Calculated properties

## Ti6Ni2N (C2/m), (100) surface, 20.1 Å film
DFT (LDA) results
remark: doubtful: it includes the strain energy of another functional's geometry
surface formation energy: 2.77 J/m2

## (100) Co₄Fe₄Ni₅ surface (I4/m), film 4.5 angstroms in thickness
MEAM (force field) results
surface formation energy: 2.25 J/m2

## (001) GePt₄Y surface (Pmma), film 20.5 angstroms in thickness
DFT-PBEsol results
surface formation energy: 1.01 J/m2

## (101̄1) Ag₂SrTe₂ surface (P3̄m1), film 3.5 angstroms in thickness
DFT-r2SCAN results
surface formation energy: 0.30 J/m2

## (001) NiTi surface (P2₁/m), film 4.6 angstroms in thickness
EAM (force field) results
surface formation energy: 1.71 J/m2

## (112̄0) Lu₂O₂Se surface (P3̄m1), film 5.6 angstroms in thickness
TM results
remark: doubtful: it includes the strain energy of another functional's geometry
surface formation energy: 1.37 J/m2

## (100) CdK₂S₄Sn surface (I4̄2m), film 15.4 angstroms in thickness
DFT (LDA) results
remark: doubtful: it includes the strain energy of another functional's geometry
surface formation energy: 0.30 J/m2

## (110) BaCsH₆Ir surface (F4̄3m), film 8.8 angstroms in thickness
vdW-DF results
surface formation energy: 0.36 J/m2